DFT results

We ran GFN1-xTB (tight binding) on ZrS2 (space group P21/c) (+0.75% uniaxial strain along [001]) and found that its direction-averaged hole mass mh (harmonic mean) is 0.728 m_0, its strain energy is 0.165 meV atom⁻¹ and its uniaxial tensile stress (negative in compression) is 0.353 GPa.